{"formula": "tetragonal Zn₃Be₄Cu₇", "sg": "P4/mmm, tetragonal", "xc": "PET-MAD corrected by r2SCAN", "volumetric enthalpy of fusion (based on cold-crystal density) [kJ/cm³]": 1.56}